Crystal & Case & Method & Remark & min. d(C–Hf), adsorbate C to surface Hf [Å] & min. d(Al–F), adsorbate Al to surface F [Å] & Largest-magnitude change in Al-C bond length on adsorption (signed) [Å] & Largest change in C–C bond distance upon adsorption [Å] \\
\hline
AlEt3 adsorbed on fluorinated monoclinic HfO2(-111), with 18.3 F per nm² & coverage 0.76 per nm², intact & r²SCAN+rVV10 & partly dissociated, with a bond stretched by over 18%; the surface is metastable, as it has a lower form; a bond of the surface opens & 2.32 & 1.83 & 0.431 & -0.010 \\